CCSD(T)-corrected RPA+rSE//r2SCAN+rVV10 run on SiMe3(NMe2) adsorbed on dried amorphous SiO2, with strained, exposed Si and 1.4 free OH per nm², not dissociated, surface concentration 0.69E14 cm-2 (remark: not checked against measurements; one small patch, and a learned potential made the glass; the surface is metastable, as it has a lower form) finished: ΔE_ads (negative means binding) = -1.81 eV